Li₂ZrO₃ (lithium zirconium oxide) (Cmmm), (100)-oriented surface, film thickness 8.4 Å
functional: r²SCAN+rVV10
electron affinity χ: 1.15 eV

Al₂NP (Pmc2₁), (110)-oriented surface, film thickness 12.0 Å
functional: r²SCAN+D3(BJ)-ATM
electron affinity χ: 3.47 eV

GaAlSe3 (R3c), (11-20) surface, 9.7 Å film
functional: DFT-r2SCAN
remark: doubtful: the cells may differ in a second way, such as a distortion that only some of them made, so their differences needn't come from the stated change
electron affinity χ: 4.25 eV

AgGaOS (P2₁/c), (001)-oriented surface, film thickness 8.7 Å
functional: DFT-PBEsol
electron affinity χ: 4.46 eV

Fr₂SnI₄ (francium tin iodide), (100) surface slab, about 9 Å thick, orientation given in the ordered crystal's axes, with chlorine in place of the outermost iodine
functional: DFT-PBEsol
electron affinity χ: 3.19 eV

CaSn2Br6 (C2/m), sheet, 2 layers
functional: r²SCAN-L
electron affinity χ: 3.88 eV

Fe₂P₂O₇, (010) surface slab, approximately 12 Å thick, with Cr on the outermost Fe sites
functional: HISS
electron affinity χ: 1.96 eV

KScSe₂ (potassium scandium selenide) (R3m), (112̄0)-oriented surface, film thickness 5.9 Å
functional: DFT-HSE06
electron affinity χ: 2.45 eV

Li₄ZnN₂ (lithium zinc nitride) (R3̄m), (112̄0)-oriented surface, film thickness 7.2 Å
functional: mBEEF
electron affinity χ: 2.39 eV

tetragonal CsAgCl₂, (100)-oriented surface, film thickness 7.4 Å
functional: DFT-PBEsol
electron affinity χ: 2.87 eV

K2TlVSe4 (I-42m), (001) surface, 7.6 Å film
functional: DFT-HSE06
electron affinity χ: 3.54 eV

Rb₂PdCl₃I (Amm2), (110)-oriented surface, film thickness 6.2 Å
functional: DFT-r2SCAN
electron affinity χ: 3.87 eV